We ran r2SCAN on chromium diffusion by exchange with a vacancy in Ta₂N (No. 162) (substitutional on the Ta site, paired with V_Ta) (remark: not checked against measurements) and found that its solute-vacancy binding energy (positive if they attract) is 0.27 eV.
When the (V_Al + O_As) complex in zinc-blende AlAs (charge -2, C3v symmetry, local vibrational mode: the 4th highest of 4, 2-fold degenerate, in a phonon gap) is calculated with r2SCAN, the share of the mode's kinetic energy (on a nearby As, the 3rd highest in share of 5 such) is 0.04, the share of the mode's kinetic energy (on a nearby As, the 4th highest in share of 5 such) is 0.02 and the share of the mode's kinetic energy (on a nearby As, the 5th highest in share of 5 such) is 0.02.
When an intermediate of the gas-phase oxidative addition Rh(EtCp) + H2S → RhH(EtCp)(SH) (triplet state, old and new bonds both present) is calculated with r2SCAN-D4//ωB97X-D3(BJ) (remark: not checked against measurements), the enthalpy at 298 K relative to the separated reactants is -126.1 kJ/mol.
When the reaction Sn(OCH3)4* → Sn vacancy + Sn(OCH3)4(g) at a top Sn atom (originally bonded to 5 O and 1 F) on fluorinated rutile SnO2(110), with 9.3 F per nm² (1.29 nm² cell) is calculated with RPBE//r2SCAN+rVV10 (remark: not checked against measurements; a state may be metastable; sensitive to the slab's thickness), the desorption energy of the etch product is 0.56 eV.
When a recoiling Hf atom in HfO2 (monoclinic baddeleyite structure, axes a < b < c, β = 99°, bonded to 7 O, 192-atom cell at 0 K, kicked about 3° off [001], 31° from pointing at a bonded neighbour, on a line that passes 1.1 Å from the O atom 1.8 Å ahead, one trajectory after a recoil of 39.1 eV) is calculated with r2SCAN (remark: not checked against measurements), the energy stored in the relaxed damage is 9.94 eV.
We ran harmonic transition-state theory on RPBE//rev-vdW-DF2 on the reaction N2H4* → 2 NH2* on Mo(110) precovered with 7.1 CO per nm² (1.12 nm² cell) and found that its log10 of the forward rate constant in s⁻¹ (200 °C) is 9.4, its log10 of the forward rate constant in s⁻¹ (300 °C) is 10.2, its log10 of the forward rate constant in s⁻¹ (400 °C) is 10.7 and its log10 of the backward rate constant in s⁻¹ (300 °C, per site at unit coverages) is -10.6.
We ran optB86b-vdW on r2SCAN geometries on an Ir_Pt center in Al₂Pt (No. 225) (remark: not checked against measurements) and found that its solution energy (against bulk Ir and bulk Pt) is 0.56 eV.
When In on Hf's site near the interface of amorphous HfO2 on amorphous In2O3 (0.4 Å into the amorphous HfO2 from interface 1, at a site bonded to 6 O) is calculated with TASK (remark: one site in one model; involves a charge at which the stack's own anions bond to each other; not converged with the cell's size; the same calculation in HSE06 missed its lab check), the transition level above valence band of amorphous In2O3 (+1/-1) is 0.60 eV.
When Ca on Ga's site next to a vacancy of Ga in wurtzite GaN (P63mc) (net spin 2 μB at charge +2 and 1 μB at charge +1) is calculated with r2SCAN (remark: the same atoms are lower as another defect; one charge would lose its carrier to a band; from an extrapolated curve; such barriers missed their lab check, and real ones can be far lower), the Marcus capture barrier (hole capture at charge +1) is 0.18 eV.
When Ru substituting for Si at the Σ5 (310)[001] symmetric tilt grain boundary in fluorite CoSi2 (1.12 solute atoms per nm²) is calculated with LAK + Landauer transport (remark: the same calculation in r2SCAN missed its lab check on pure metals' clean boundaries; a lower structure may exist; may not be converged), the specific resistance added to the clean boundary's is 0.39 fΩ m², the specific resistance is 2.86 fΩ m², the mean electron reflection probability is 69.2 % and the Landauer conductance per area is 0.2419 ×10¹⁵ S/m².
We ran HSE06 on an O vacancy near the interface of HfO2 on GaAs(110) (2.0 Å into the amorphous HfO2 from interface 1, the upper (110) face of GaAs against HfO2, at a site bonded to 3 Hf) (remark: one site in one model; this method missed its lab check) and found that its isotropic Hf-177 hyperfine coupling of the atom with the most spin (charge state +1) is 86.3 MHz.
When an ordered monolayer of the alcohol C4H10O (R-OH → RO* + ½ H2, R = butyl) on bare Al(111) (3.63 molecules per nm², 1 per cell) is calculated with rev-vdW-DF2 (remark: this kind of calculation missed its lab check), the monolayer thickness (from the uncoated surface's top atom to the molecules', not counting H) is 5.1 Å.
We ran rev-vdW-DF2 on Co(CO)₄ adsorbed on (100)-oriented, Co/Si-terminated CoSi after prior adsorption of 6.8 Cl atoms per nm² (1.17 nm² of surface per periodic cell) (remark: the surface itself rearranges; the layer rearranges into a higher form than its reference, and a lower one may exist; a pose with a barely broken bond is lower; an adsorbed state may be short-lived; it may split as it lands) and found that its net Bader charge on the adsorbate is -0.71 e, its work function change on adsorption is -0.38 eV and its highest harmonic wavenumber of the adsorbate is 2080 cm-1.
We ran rev-vdW-DF2 on the band of the Si-N stretch of NH2 bonded to Si (mixed with the motion of the slab's own bonds; 4 modes per cell) at the reacting site before the step N-H* + HfCl4 → N-HfCl3* + HCl on β-Si₃N₄(0001) with surface densities of 6.0 nm⁻² for NH₂ and 6.0 nm⁻² for NH (cell covering 1.5 square nanometres) and found that its mean length of the stretching bonds is 1.741 Å.
When an O atom (bonded to 1 Ga and 3 Zn; 3.18 Å from the defect) at an O vacancy holding one H (charge -1; as H on metal; the missing O was bonded to 4 Zn; nearest metals Zn at 1.6 Å, Zn at 1.7 Å, Zn at 1.7 Å, Zn at 2.2 Å and Zn at 3.5 Å) in gallium zinc oxide (amorphous, 1 Ga per 5 Zn) is calculated with LAK on r2SCAN geometries (remark: such values missed their lab check; a learned potential made the glass; metals trap two of the electrons, and in HSE06 such forms are almost never as stable as charge +1), the quadrupole coupling C_Q of ¹⁷O is -3.39 MHz.
When the splitting of surface-bound CH₃CH(CH₃)OH into surface-bound CH₃CH(CH₂)OH and one hydrogen adatom on iridium (111) precovered with methylcyclopentadienyl at an areal density of 1.9 nm⁻² (1.61 nm² of surface per periodic cell) is calculated with harmonic transition-state theory on r2SCAN+rVV10//rev-vdW-DF2 (remark: the same calculation in rev-vdW-DF2 missed its lab check on clean surfaces' barriers; any barrier to entering the layer is left out; may be too fast, as any rise to the separated fragments isn't counted), the log10 of the reaction probability per collision from the gas (300 °C, if the layer doesn't block it) is -2.8.